EuBi3O4Cl4 in Pmm2 was studied in r²SCAN+rVV10, where its calculated minimum vertical gap between the valence and conduction bands equals 0.15 eV and its bandgap calculated with spin–orbit coupling (SOC) equals 0.13 eV. Within DFT (r2SCAN), Mg₂Au₃Zn₂ in Cmmm is found to have an Im ε_inter at ħω = 3 eV of 4.6 and an Im ε_inter at ħω = 5 eV of 3.0. C₁₁H₁₁BrO₂ in P1̄ was studied in r²SCAN+rVV10 shifted to the HSE06 gap, where its long-wavelength index of refraction equals 1.84, its optical dielectric constant equals 3.37, its refractive index at 589 nm equals 1.92, its double refraction at long wavelengths equals 0.463, its 589 nm birefringence equals 0.582 and its reciprocal dispersive power equals 12. Mn₂PS₆ in P3̄1m was studied in r²SCAN+rVV10, where its density-of-states mass of conduction electrons equals 3.2 m0, its Nc at room temperature equals 1.4e+20 per cm³, its CB1–CB2 separation within the CBM spin channel equals 0.13 eV, its valence-band hole effective mass equals 1.2 m0, its mh* (DOS) equals 4.9 m0 and its valence band effective density of states Nv at room temperature equals 2.7e+20 per cm³. VMn₂Ru in F4̄3m was studied in DFT (r2SCAN), where its L* (CIELAB colour) equals 80, its CIELAB a* (+ red, − green) equals -1, its CIELAB b* (+ yellow, − blue) equals 1 and its chroma C* equals 1. Mg₂In₃Ga in Pmm2 was studied in DFT (r2SCAN), where its E_f equals -0.05 eV/atom. Ni₃OF₅ in P2/m was studied in r²SCAN+U, where its electron occupation of the 3d subshell per nickel atom equals 8.1, its occupied Ni 3d band centre relative to the VBM equals -2.53 eV, its electron occupation of the 2p subshell per oxygen atom equals 4.8, its occupied O 2p band centre relative to the VBM equals -3.16 eV, its electron occupation of the 2p subshell per fluorine atom equals 5.7 and its occupied F 2p band centre relative to the VBM equals -3.92 eV. Within DFT (r2SCAN), Ba₃YbTa₂O₉ in P3̄m1 is found to have an abs. cross section per particle volume (small sphere in water, 400–700 nm) of 2.8 μm²/μm³ and an abs. cross section per particle volume (small sphere in water, 700–1350 nm) of 5.3 μm²/μm³. Within DFT (r2SCAN), V₃MnRu₂ in P4/mmm is found to have an electron occupation of the 3d subshell per vanadium atom of 3.8, an occupied V 3d band centre relative to EF of -2.53 eV, an electron occupation of the 3d subshell per manganese atom of 5.8, an occupied Mn 3d band centre relative to EF of -2.67 eV, an electron occupation of the 4d subshell per ruthenium atom of 7.3 and an occupied Ru 4d band centre relative to EF of -3.51 eV. NbFe4Ag in F-43m was studied in DFT (r2SCAN), where its wavelength of the dip in R(λ) equals 460 nm and its dip reflectance equals 49 %. Within r²SCAN+rVV10 shifted to the HSE06 gap, Cu₃(TeO₃)₂I₂ in C2/m is found to have a long-wavelength index of refraction of 2.24, an optical dielectric constant of 5.03, a refractive index at 589 nm of 2.41, a double refraction at long wavelengths of 0.499, a 589 nm birefringence of 0.664 and an E_onset (direct absorption, α = 1/μm) of 2.82 eV. Within r²SCAN shifted to the HSE06 gap, FeMo₂Se₄ in P1̄ is found to have a long-wavelength index of refraction of 3.95, an optical dielectric constant of 15.6, a refractive index at 589 nm of 4.44, a double refraction at long wavelengths of 0.375, a 589 nm birefringence of 1.007 and an E_onset (direct absorption, α = 1/μm) of 0.98 eV. ZnNiAu2O6 in C2/c was studied in r²SCAN+U, where its net magnetization equals 0.00 μ_B/atom. Within r²SCAN+rVV10, C₁₆H₁₅F₃N₂S in P1̄ is found to have a distance between the nearest hydrogen and nitrogen atoms of 1.01 Å, a distance between the nearest carbon and hydrogen atoms of 1.08 Å, a distance between the nearest carbon and fluorine atoms of 1.34 Å, a distance between the nearest carbon and nitrogen atoms of 1.34 Å, a NN C–C separation of 1.39 Å and a distance between the nearest carbon and sulfur atoms of 1.69 Å. Within DFT (r2SCAN), Rh₂Ga₁₃ in P1̄ is found to have a density of states at the Fermi energy of 0.23 per eV per atom. C7H6N2S in P21/m was studied in r²SCAN+rVV10, where its mean Bader basin volume V_Bader of C equals 10.1 Å³, its mean Bader basin volume V_Bader of H equals 5.5 Å³, its mean Bader basin volume V_Bader of N equals 13.6 Å³ and its mean Bader basin volume V_Bader of S equals 31.6 Å³. Ta₃Rh₂Ir in P4/mmm was studied in DFT (r2SCAN), where its L* (CIELAB colour) equals 78, its CIELAB a* (+ red, − green) equals -3, its CIELAB b* (+ yellow, − blue) equals -2 and its chroma C* equals 4. Within DFT (r2SCAN), KLaCdO₃ in P2₁/m is found to have a mean Bader basin volume V_Bader of K of 17.6 Å³, a mean Bader basin volume V_Bader of La of 18.6 Å³, a mean Bader basin volume V_Bader of Cd of 15.8 Å³ and a mean Bader basin volume V_Bader of O of 14.8 Å³. Within r²SCAN+rVV10, elpasolite CLYB is found to have a ΔE(VB1–VB2) of 0.00 eV. CrMnFe in P3m1 was studied in DFT (r2SCAN), where its optical dielectric constant (real part, 633 nm) equals 5.5 and its imaginary part of the relative permittivity at 633 nm equals 28. Within r²SCAN+rVV10, Ca4Pt in Cmce is found to have an Im ε_inter at ħω = 3 eV of 2.1 and an Im ε_inter at ħω = 5 eV of 2.9. Within r²SCAN+rVV10, C₃H₆AuIN₂S in P2₁/c is found to have a hole eff. mass (4° from a) of 0.28 m0, a b-axis hole effective mass of 2.0 m0 and a hole mass 4° off the ab-plane normal of 8.3 m0. MoNi5 in P-62m was studied in r²SCAN + SOC, where its anisotropy constant K equals -0.22 MJ/m³, its magnetocrystalline anisotropy (MCA) equals -0.030 meV per magnetic atom and its magnetic polarization J (spin only) equals 0.13 T. Mn₃SbO₈ in P6₃mc was studied in r²SCAN+U, where its mean Bader basin volume V_Bader of Mn equals 7.1 Å³, its mean Bader basin volume V_Bader of Sb equals 9.2 Å³ and its mean Bader basin volume V_Bader of O equals 12.9 Å³. V₂CrMn₃ in P4/mmm was studied in DFT (r2SCAN), where its mean atoms-in-molecules (AIM) charge on V equals 0.55 e, its mean atoms-in-molecules (AIM) charge on Cr equals 0.18 e and its mean atoms-in-molecules (AIM) charge on Mn equals -0.43 e. Within r²SCAN+rVV10, C10H40Mn2N10S6Sn2 in P-1 is found to have a density-of-states mass of conduction electrons of 6.7 m0, a Nc at room temperature of 4.3e+20 per cm³, a CB1–CB2 separation within the CBM spin channel of 0.04 eV, a mh* (DOS) of 22 m0, a valence band effective density of states Nv at room temperature of 2.6e+21 per cm³ and a ΔE to next VB (same spin) of 0.00 eV. Within DFT (r2SCAN), Ca₂YOsO₆ in P2₁/c is found to have a density-of-states mass of conduction electrons of 2.4 m0, a Nc at room temperature of 9.2e+19 per cm³, a CB1–CB2 separation within the CBM spin channel of 0.25 eV, a valence-band hole effective mass of 3.5 m0, a mh* (DOS) of 3.9 m0 and a valence band effective density of states Nv at room temperature of 2e+20 per cm³. Within DFT (r2SCAN), YAg₆Ga₂ in P4/mmm is found to have a bare Drude plasma energy of 5.61 eV, a lowest of the three principal unscreened plasma energies of 5.54 eV, a lowest-energy plasmon of 10.51 eV, a negative of the ratio of the real to the imaginary part of the permittivity at 633 nm of 1.3, an αs (opaque sample) of 26 % and a VLT (10 nm film) of 39 %. Y₂CoCu in Amm2 was studied in DFT (r2SCAN), where its magnitude of CQ(Cu) equals 33.8 MHz and its highest Cu NQR frequency equals 17.0 MHz. TiCrRuAl in F4̄3m was studied in DFT (r2SCAN), where its 11 component of the elastic stiffness tensor in Voigt notation equals 301 GPa, its 12 component of the elastic stiffness tensor in Voigt notation equals 116 GPa and its 44 component of the elastic stiffness tensor in Voigt notation equals 128 GPa. Within r²SCAN+rVV10, Ga₂Se₅ in I4/m is found to have a bulk elastic modulus of 30 GPa. (C₄H₄N₂)(C₆H₂O₄Cl₂) in P1̄ was studied in r²SCAN + SOC, where its electronic band gap at the r2SCAN+SOC level equals 1.51 eV.